DFT results

Q: What does HSE06 on r²SCAN geometries give for a Zn atom (bonded to 5 O; to 4 O without the defect; 2.44 Å from the defect) at interstitial H (charge -1; as a hydroxyl; nearest metals Zn at 2.4 Å, In at 2.5 Å, In at 2.5 Å, In at 2.6 Å and In at 2.9 Å) in amorphous In-Ga-Zn oxide (In:Ga:Zn = 2:3:1) (remark: such values missed their lab check; a learned potential made the glass; metals trap two of the electrons, and in HSE06 such forms are almost never as stable as charge +1; includes a lasting rearrangement of the glass; the sign means little, as η is near 1)?
A: The quadrupole coupling C_Q of ⁶⁷Zn is -18.2 MHz.

Q: What does CCSD(T)//PBE0-D3(BJ) give for the gas-phase reaction ZnMe(OEt) → ZnMe(OH) + C2H4 (remark: not checked against measurements)?
A: The reaction enthalpy at 298 K is 45.8 kJ/mol.

Task: estimate the HSE06 on r²SCAN+rVV10 geometries result for layered hexagonal (held flat) ZnO with uncompensated vacancies on 6.25% of the O sites (no external stress, supercell composition Zn48O45) (remark: this method missed its lab check).
Answer: theoretical band gap (counting any defect levels) 2.6 eV

Task: estimate the HSE06 on r²SCAN geometries result for an O atom (bonded to 4 In at 2.17 to 2.33 Å) in amorphous In-Ga-Zn-O (In:Ga:Zn = 3:1:2) (quenched sample no. 6, free of defects) (remark: such values missed their lab check; a learned potential made the glass).
Answer: quadrupole coupling C_Q of ¹⁷O 4.49 MHz

Q: What does r²SCAN+rVV10//rev-vdW-DF2 give for cyclo-[C(C(CH2)(CH3))CHCHC(CH3)CHCH] on Ru(10-11) (remark: the same calculation in rev-vdW-DF2 missed its lab check on binding energies)?
A: The harmonic free energy of adsorption at 10 Pa (200 °C) is -3.21 eV, the harmonic free energy of adsorption at 10 Pa (300 °C) is -2.88 eV and the harmonic free energy of adsorption at 10 Pa (400 °C) is -2.55 eV.

Task: estimate the r²SCAN+rVV10 result for the etch step (*O)SiF3 + CH3F(g) → *OCH3 + SiF4(g) (CH3F breaking the last Si-O back bond; once the site has reacted with 2 HF) on (101) surface of α-cristobalite SiO2 with a single-silanol density of 4.9 nm⁻² (periodic slab with a lateral area of 1.63 nm²).
Answer: length of the new O-C bond in the product 1.44 Å

Q: What does r²SCAN+rVV10//rev-vdW-DF2 give for the reaction Rh(cod)(Cp)* → Rh(cyclo[CH2CH2CHCHCH2CHCHCH])(Cp)* + H* on Rh(111) precovered with 10.2 H per nm² (1.57 nm² cell, cod: 1,5-cyclooctadiene) (remark: the same calculation in rev-vdW-DF2 missed its lab check on clean surfaces' barriers; the slab's lower magnetic state isn't used)?
A: The activation barrier from the adsorbed reactant is 0.88 eV and the energy of the transition state less that on the clean surface, both relative to the gas is 0.15 eV.

Task: estimate the HSE result for B on Si's site next to Ga on Si's site in diamond cubic Si [Fd-3m] (in its lowest form at each charge) (remark: the pair may not be bound).
Answer: lowest principal value of the elastic dipole (positive if it expands the crystal) (charge -2, Fermi level at the valence band top) -9.0 eV, middle principal value of the elastic dipole (positive if it expands the crystal) (charge -2, Fermi level at the valence band top) -9.0 eV and highest principal value of the elastic dipole (positive if it expands the crystal) (charge -2, Fermi level at the valence band top) -8.1 eV

Q: What does CCSD(T)//ωB97X-D3(BJ) give for SiHCl3 + AlI3 → SiHCl2I + AlClI2 (gas-phase ligand exchange) (remark: not checked against measurements)?
A: The reaction enthalpy at 298 K is 10.0 kJ/mol.

Task: estimate the HSE result for the N_i–H_i complex in GaN (charge +1, spin 1/2, about C1 symmetry, nucleus: Ga with 4 N at 1.89 to 1.99 Å, 2.73 Å from the atom with the most spin) (remark: the isotropic part lacks core polarization).
Answer: principal ⁶⁹Ga hyperfine value (smallest in size) 53.4 MHz, principal ⁶⁹Ga hyperfine value (middle in size) 55.7 MHz and principal ⁶⁹Ga hyperfine value (largest in size) 98.8 MHz

Task: estimate the HSE06 ΔSCF on r²SCAN geometries result for a Ga atom (with a share of the trapped electrons; neighbours O at 1.93, 1.95, 2.05 and 2.12 Å; nearest metal Zn at 2.66 Å; 1.61 Å from the defect) at an O vacancy (charge 0; the missing O was bonded to 1 Ga and 2 Zn; nearest metals Ga at 1.6 Å, Zn at 1.7 Å, Zn at 1.7 Å, Zn at 3.0 Å and Zn at 3.2 Å) in amorphous In-Ga-Zn-O (In:Ga:Zn = 5:1:3) (remark: not checked against measurements; a learned potential made the glass).
Answer: core-level Ga 2p binding-energy shift (relative to its element's mean in the defect-free film) -0.02 eV

Q: What does rev-vdW-DF2 give for the sublimation Al2(C6H12NO)2(Me)4(s) → Al2(C6H12NO)2(Me)4(g) (C6H12NO has SMILES CC([O-])=NC(C)(C)C) (molecular crystal, space group C2) (remark: this method missed its lab check on differences between like compounds; probably too high, as the crystal has no thermal expansion or disorder)?
A: The sublimation entropy at 298 K and 1 bar is 270 J/(mol K).

Q: What does r²SCAN ΔSCF on r²SCAN+rVV10 geometries give for an Al atom (bonded to 3 C, and to 2 Ni and Al of the surface) of intact adsorbed AlMe3 on clean NiAl(110) (surface coverage 1.08 nm⁻²) (remark: its lab check passed, but had no case like this; its calibration, in a metal, may not carry over)?
A: The core-level Al 2p3/2 binding energy (from the Fermi level, calibrated to one measured line) is 72.35 eV.

Q: What does r²SCAN+rVV10 give for bare m-HfO2(001) in a rearranged geometry after 1:2 exchange of oxygen for bromine at 0.9 O sites/nm² (lateral cell area of 1.05 nm²) (remark: from a provisional projection)?
A: The mean Br-Hf ICOHP (added Br bonded to 2 Hf) is -3.15 eV and the mean Br-Hf bond order ICOBI (added Br bonded to 2 Hf) is 0.50.

Task: estimate the HSE06 on r²SCAN geometries result for an O atom (bonded to 3 In at 2.08 to 2.16 Å) in amorphous In2O3 (defect-free, quenched sample 1) (remark: such values missed their lab check; a learned potential made the glass).
Answer: quadrupole coupling C_Q of ¹⁷O 4.22 MHz

Task: estimate the HSE06+rVV10 on r²SCAN+rVV10 geometries result for lone Ru atom on a substrate-free pristine 1T-HfS2 single layer (adatom at its adsorption site, supercell with 48 sheet atoms).
Answer: highest filled level relative to the vacuum (on the atom's side) -6.45 eV and lowest empty level relative to the vacuum (on the atom's side) -4.62 eV